Q: What does LDA give for monoclinic Hf0.5Zr0.5O2, space group P21/c, doped with beryllium (3.12% of cation sites) and containing 1.56% compensating oxygen vacancies (clamped to the polar phase's (001) plane at +2% biaxial strain, in its own lowest orientation, one quasi-random Zr16Hf15BeO63 cell) (remark: not checked against measurements)?
A: The direction-averaged clamped-strain static permittivity is 18.0, the clamped static ε⊥ with the long axis and the twofold axis in-plane is 20.2, the mean optical dielectric constant is 5.04, the smallest principal static relative permittivity, strain-clamped is 15.2, the median principal value of the static relative permittivity tensor, constant strain is 18.5 and the highest principal static k value at fixed strain is 20.2.

Q: What does LDA give for ZrO2:Mg (Pca2₁, 3.12% cation-site substitution, 1.56% of O sites vacant for charge balance) (stress-free, one quasi-random Zr31MgO63 cell)?
A: The direction-averaged clamped-strain static permittivity is 24.6, the static dielectric constant along the long a axis at fixed strain is 21.0, the constant-strain static dielectric constant, b-axis component is 26.2 and the static relative permittivity εr along the polar c-axis at constant strain is 26.6.